Q: What does r2SCAN ΔSCF on r2SCAN+rVV10 geometries give for a Cl atom (in Cl5Si2; bonded to Si; one of 5 alike) of reacted Si2Cl6 (split into Cl5Si2 (on Co) and Cl (on Co and Si)) on clean CoSi2(111) with the surface stacking sequence Si/Co/Si (areal coverage of 0.91 per square nanometer) (remark: not checked against measurements; other products may be lower; a charge-transfer final state, so the main line may lie higher)?
A: The core-level Cl 2p3/2 binding-energy shift (relative to Cl bonded to Si in gaseous Si2Cl6, after adding the adsorbate-free surface's work function) is -2.08 eV and the final-state (screening) part of the Cl 2p3/2 shift (relative to Cl bonded to Si in gaseous Si2Cl6, after adding the adsorbate-free surface's work function) is -1.47 eV.